Computed values

r2SCAN+rVV10 predicts that the reaction [C2H3O2]* + Ti(NMe2)4 → NMe2* + [C2H3O2]Ti(NMe2)3 (Ti(NMe2)4 = tetrakis(dimethylamido)titanium) at a full inhibitor layer of acetic acid (bound by AcOH + NH2* → C2H3O2* + NH3; 4.3 per nm²) on amorphous Si3N4 with 4.3 NH2 and 4.3 NH per nm² (1.16 nm² cell) (remark: not checked against measurements; its edge-sharing tetrahedra may be unusually reactive; one patch of a glass that a learned potential made; the slab has a lower form) has a transition-state energy referenced to the reactants at infinite separation of 2.02 eV, a ΔE‡ (from the adsorbed state) of 2.89 eV, a ΔE_rxn (separated reactants → adsorbed products) of 0.54 eV and a ΔE_r for non-interacting reactants going to non-interacting products of -0.42 eV.
r2SCAN with HSE06 band edges gives Cr in an interstitial position (Crᵢ) in β-carborundum (remark: a lower state may be missing) an E_ZPL (electron capture, initial charge +2) of 1.37 eV, a lattice relaxation energy for electron capture by the +2 charge state of 0.30 eV, a mean phonon energy ħω for electron capture at q = +2 of 90 meV, a lower limit of the Huang-Rhys parameter for electron capture at q = +2 of 3.3, a classical activation energy for non-radiative electron capture by a centre of charge +2 of 0.97 eV and a spectral width of the emission at T = 300 K (e⁻ capture, initial q = +2) of 0.40 eV.